Computed values

formula; symmetry; case; theory; remark; result
underdense amorphous InGaZnO4 of density 4.75 g/cm³; -; "O atom (bonded to 2 Ga and 1 Zn; 2.68 Å from the defect) at interstitial H (charge -1; as H on metal; nearest metals Ga at 1.7 Å, Zn at 1.8 Å, Ga at 3.1 Å, In at 3.4 Å and In at 3.5 Å)"; LAK on r2SCAN geometries; "such values missed their lab check; a learned potential made the glass; usually not the lowest form at this charge"; nuclear quadrupole coupling constant C_Q of ¹⁷O 2.53 MHz
methyl-terminated amorphous SiO2 with residual OH (2.8 Si-CH3 and 1.4 OH per nm²), a model of SiOCH; -; "reaction [C4H7O2]* + Ru(tmm)(CO)3 → [C4H7O2]Ru(tmm)(CO)2* + CO (Ru(tmm)(CO)3 = tricarbonyl(trimethylenemethane)ruthenium) at a full inhibitor layer of butanoic acid (bound by nPrCOOH + OH* → C4H7O2* + H2O; 0.7 per nm²), cell footprint 1.45 nm², gas pressure set to 10 Pa"; transition-state theory on rev-vdW-DF2//r2SCAN+rVV10; "not checked against measurements; an unconfirmed saddle; one patch of a glass that a learned potential made; the slab may have a lower form; with estimated vibrations"; log10 of the rate constant from the adsorbed state in s⁻¹ at 250 °C -4.8
face-centered cubic Ir; -; -; PBEsol; not checked against measurements; "ballistic conductance per unit area across the (001) plane 2.05 ×10¹⁵ S/m²; ballistic conductance per unit area across the (110) plane 2.04 ×10¹⁵ S/m²; ballistic conductance per unit area across the (111) plane 1.93 ×10¹⁵ S/m²; orientation-averaged ballistic conductance per unit area 2.04 ×10¹⁵ S/m²"
RuAl; Pm-3m, no. 221; Ge substituting for Ru at the unstable stacking fault for [001] slip on the (110) plane; r2SCAN; this method probably overstates the magnetism; "magnetic moment of the germanium atom on the lattice site closest to the fault 0.00 μ_B; magnetic moment of Ge far from the fault 0.00 μ_B"